- SrBiMn2O6 (space group Cm, no. 8): r2SCAN+U ρλ along the worst axis 32.8 ×10⁻¹⁶ Ω m², degree of spin polarization of the current 100 %
- NiInO3 (space group Pnma, no. 62): r2SCAN+U density of states at the Fermi energy 0.14 per eV per atom